{"formula": "GeW2S6", "sg": "P-3m1", "xc": "r2SCAN+rVV10", "net magnetization [μB per atom]": 0.00}
{"formula": "Ca2MgN2", "sg": "P21/c", "xc": "r²SCAN", "net magnetization [μB per atom]": 0.00}
{"formula": "Ti2Te2S", "sg": "R-3m", "xc": "r2SCAN+rVV10", "G-modulus [GPa]": 25, "elastic modulus (E) [GPa]": 63}
{"formula": "MnCa2O4", "sg": "I41/acd", "xc": "r2SCAN+U", "net magnetization [μB per atom]": 0.00}
{"formula": "Hf2ZnS4", "sg": "Fd-3m", "xc": "r2SCAN, for the best-conducting or the mean polarisation", "lowest plasmon energy ħω_p (highest-conductivity or averaged polarization) [eV]": 1.85}
{"formula": "MoZr2C3", "sg": "P63/mmc", "xc": "r²SCAN", "heat of formation [eV per atom]": -0.51}
{"formula": "W2CuAl5", "sg": "P-4m2", "xc": "Meep, on r2SCAN", "wire grid polarizer contrast ratio at 365 nm [dB]": 52.5, "optical transmission through the wire-grid polarizer (WGP) at 365 nm [%]": 57}
{"formula": "WK12O6", "sg": "Im-3m", "xc": "r²SCAN", "net magnetization [μB per atom]": 0.08}
{"formula": "TaSnInO6", "sg": "P321", "xc": "r²SCAN", "density [g/cm³]": 7.74, "formation energy ΔEcp relative to the most competing phases [meV/atom]": 53, "E_coh per atom [eV per atom]": 5.73}
{"formula": "SnPt2SiSe2", "sg": "P21", "xc": "r2SCAN+rVV10", "G-modulus [GPa]": 69, "elastic modulus (E) [GPa]": 176}
{"formula": "MoYB4", "sg": "Pbam", "xc": "HSE06 with spin-orbit coupling where it matters, averaged at 300 K, over all directions", "direction-averaged hole mass from HSE06 [m_e]": 0.53}
{"formula": "ordered Mg0.5Zn0.5Te", "sg": "I-42d", "xc": "ensemble Monte Carlo (on r2SCAN's valleys corrected by HSE06)", "mean electron velocity over the first 50 nm of travel (E = 100 kV/cm) [10⁷ cm/s]": 2.78, "drift velocity of electrons in an electric field of 100 kV/cm [10⁷ cm/s]": 0.65}
{"formula": "TlGa3Al4I16", "sg": "P1", "xc": "HSE", "calculated minimum direct band gap [eV]": 3.76}
{"formula": "cubic NiP2", "sg": "Pa-3", "xc": "r2SCAN, with independent particles", "imaginary refractive index k of the film at 193 nm": 2.08, "film refractive index at 193 nm": 1.29, "thickness needed to block 193 nm light to OD 3 [nm]": 53}
{"formula": "MoN", "sg": "P63/mmc", "xc": "phonons alone in r2SCAN, at 300 K", "electron mean free path λ at 300 K (r2SCAN, with any SOC correction) [nm]": 4.5, "ρph(300 K) from r2SCAN with any SOC correction [uOhm cm]": 18.77}
{"formula": "AgMgF5", "sg": "Imma", "case": "(011) surface", "xc": "r²SCAN", "E_surf [J m⁻²]": 0.55}
{"formula": "CoAsS", "sg": "Pbca", "xc": "HSE", "calculated VBM–CBM gap [eV]": 1.71, "observed": "CoAsS (cobaltite, Pca21): band gap = 0.6 eV (298 K)"}
{"formula": "Na6BaCa3Nb2P8", "sg": "P-3m1", "xc": "HSE", "heat of formation [eV per atom]": -0.81}
{"formula": "CrNdB4(010) slab", "sg": "Pbam", "xc": "r²SCAN", "E_vac − EF [eV]": 3.67}
{"formula": "CrZnTeO6", "sg": "P42nm", "case": "temperature: 300", "xc": "r2SCAN+U", "four-phonon contribution to the total scattering rate of heat-carrying phonons at 300 K (BTE, r2SCAN+U) [%]": 3.7, "phonon mean free path at 50% cumulative lattice thermal conductivity at 300 K (BTE, r2SCAN+U) [nm]": 30.7, "Δκ_lat/κ_lat on full isotopic enrichment of every element (r2SCAN+U, 300 K) [%]": 1.7}
{"formula": "CdHg2Ag2Te4(103) slab", "sg": "I-42m", "xc": "r2SCAN+rVV10", "E_surf [J m⁻²]": 0.33}
{"formula": "SnPdNa2", "sg": "F-43m", "xc": "r2SCAN+rVV10", "net magnetization [μB per atom]": 0.00}
{"formula": "KTlRe2O8", "sg": "Pmn21", "case": "(011) surface", "xc": "r²SCAN", "E_surf [J m⁻²]": 0.16}
{"formula": "Ru2LaSrO6(010) slab", "sg": "Pmn21", "xc": "r²SCAN", "E_surf [J m⁻²]": 1.21}